Computed values

According to ωB97M-V/C-PCM//B3LYP-D4, the aqueous cleavage of the Si-N bond of SiF3-N(SiH3)2 (a cluster model of silicon nitride) by water (helped by NH3) (3 further explicit waters, etchant at 1 mol/L, an alternative to the lowest path found, associative path) (remark: this method missed its lab check; ωB97M-V's Si-N barriers are far below those from measured etch rates) has a Gibbs free energy of activation ΔG‡ at 25 °C for the greatest climb from the reactants or any previously reached minimum of 56.2 kJ/mol.